First-principles data

r2SCAN gives a neutral vacant nickel site in V2FeNiSn2 (I-42d) (24-atom cell, from the pure elements) (remark: doubtful: it includes the strain energy of another functional's geometry) a formation enthalpy of 1.95 eV. MACE-MPA-0 (machine-learned potential) gives a neutral vacant phosphorus site in TaPO5 (P4/nmm) (28-atom cell, from the pure elements) a formation enthalpy of 15.15 eV. BEEF-vdW predicts that a neutral vacant oxygen site (next to 1 Ga, 1 Mn and 1 Sb) in MnGa2SbO8 (Cmmm) (24-atom cell, from the pure elements) (remark: doubtful: it includes the strain energy of another functional's geometry) has a formation enthalpy of 1.30 eV. PBEsol gives a neutral gold-on-tin antisite defect in Ca3Au9Sn2 (C2/m) (28-atom cell, from the pure elements) a formation enthalpy of 0.39 eV. r2SCAN gives a neutral vacant indium site (site 5 of 5) in In12GaSn3 (P4/mmm) (32-atom cell, from the pure elements) a formation enthalpy of 0.07 eV. PET-MAD-S 1.6 (machine-learned potential) predicts that a neutral vacant germanium site in Pt7Ge (Fm-3m) (32-atom cell, Pt-rich) has a formation enthalpy of 0.43 eV. MACE-MPA-0 (machine-learned potential) predicts that a neutral germanium-on-selenium antisite defect (site 1 of 3) in Ge6SSe3Te2 (P1) (36-atom cell, from the pure elements) has a formation enthalpy of 1.14 eV. PBEsol predicts that a neutral vacant palladium site in Sc2PdAu (P4/mmm) (32-atom cell, from the pure elements) has a formation enthalpy of 2.25 eV. vdW-DF3-opt2 predicts that a neutral vacant zirconium site in Zr2Nb2C3 (R-3m) (28-atom cell, from the pure elements) (remark: doubtful: it includes the strain energy of another functional's geometry) has a formation enthalpy of 3.91 eV. PBEsol predicts that a neutral vacant rhodium site in Ta2RhC (R-3m) (28-atom cell, from the pure elements) has a formation enthalpy of 3.05 eV. SOGGA predicts that the neutral indium self-interstitial in RhIn4 (P2/m) (30-atom cell, In-rich) (remark: doubtful: it includes the strain energy of another functional's geometry) has a formation enthalpy of 0.13 eV. PBEsol+D3(BJ) predicts that a neutral vacant tellurium site (next to 4 Cd) in Mg2Cd2ZnTe5 (I-4m2) (50-atom cell, from the pure elements) (remark: doubtful: it includes the strain energy of another functional's geometry) has a formation enthalpy of 2.92 eV.